At the vdW-DF2 level, SnGeTe2 (P4/mmm, No. 123) (+2% (001) biaxial strain) shows an energy relative to the unstrained cell of 7.949 meV/atom and a mean in-plane stress, positive in tension of 1.640 GPa.
According to rigid-ion Morse (force field), MgSiO3 (C2/m, No. 12) (+0.75% [010] uniaxial strain) has an energy relative to the unstrained cell of 0.516 meV/atom and a uniaxial stress, positive in tension of 2.162 GPa.
According to SevenNet-0 (machine-learned potential), Mo2GeSi3 (Amm2, No. 38) (+0.8% [100] uniaxial strain) has an energy relative to the unstrained cell of 0.344 meV/atom and a uniaxial stress, positive in tension of 0.973 GPa.
According to PET-MAD-S 1.6+D3(BJ) (machine-learned potential), AlGa3Sb4 (P-43m) (-1.2% uniaxial strain along [111]) has an energy relative to the unstrained cell of 1.042 meV/atom and a uniaxial stress, positive in tension of -1.025 GPa.
At the SevenNet-0 (machine-learned potential) level, Sr2RuNbO6 (C2/m, No. 12) (-2% [010] uniaxial strain) shows an energy relative to the unstrained cell of 2.428 meV/atom and a uniaxial stress, positive in tension of -3.053 GPa.
At the PET-OMAD-S (machine-learned potential) level, HgZnTe2 (R3m, No. 160) (+1% (0001) biaxial strain) shows an energy relative to the unstrained cell of 1.464 meV/atom and a mean in-plane stress, positive in tension of 0.735 GPa.
According to PET-OMat-S+D3(BJ) (machine-learned potential), Ti3GeO8 (Cm) (-3% biaxial strain in the (100) plane) has an energy relative to the unstrained cell of 17.27 meV/atom and a mean in-plane stress, positive in tension of -7.962 GPa.
According to GGA-PBEsol, a 2D sheet of NaNbCl6 (ε_biax = +1.5% in plane) has an energy relative to the unstrained cell of 0.514 meV/atom and a mean in-plane stress, positive in tension of 0.179 N/m.
According to GGA-PBE, Al3GaO6 (Cm, No. 8) (+1.5% (010) biaxial strain) has an energy relative to the unstrained cell of 5.342 meV/atom and a mean in-plane stress, positive in tension of 5.598 GPa.
According to PBE+D3(BJ), ZnTe (F-43m) (+1.6% biaxial strain in the (001) plane, other dimensions held) has an energy relative to the unstrained cell of 3.625 meV/atom and a mean in-plane stress, positive in tension of 1.691 GPa.
At the WC level, LiAlS2 (P3m1, No. 156) (+1.5% (0001) biaxial strain) shows an energy relative to the unstrained cell of 2.564 meV/atom and a mean in-plane stress, positive in tension of 1.535 GPa.
At the EAM (force field) level, W3Mo5 (C2/m, No. 12) (applied [001]–[010] shear of +4.5%) shows an energy relative to the unstrained cell of 14.07 meV/atom and a shear stress of 6.288 GPa.
According to GGA-PBEsol, SnGeSeTe (P4mm) (-1.5% uniaxial strain along [100]) has an energy relative to the unstrained cell of 1.006 meV/atom and a uniaxial stress, positive in tension of -0.784 GPa.
At the optB88-vdW level, ScSnGeSbSe5 (P3m1, No. 156) (biaxially strained by +2% in the (0001) plane, cell otherwise fixed) (remark: doubtful: it includes the strain energy of another functional's geometry) shows an energy relative to the unstrained cell of 7.087 meV/atom.
According to MACE-MPA-0+D3(BJ) (machine-learned potential), TiSiC2 (P3m1, No. 156) (+1.5% (0001) biaxial strain) has an energy relative to the unstrained cell of 4.526 meV/atom and a mean in-plane stress, positive in tension of 4.329 GPa.
According to PET-MAD-S 1.6 (machine-learned potential), a 2D sheet of Hf4ZrS10 (uniaxially strained in-plane by +3%, normal to a shortest lattice vector) has an energy relative to the unstrained cell of 7.653 meV/atom and a uniaxial stress, positive in tension of 2.089 N/m.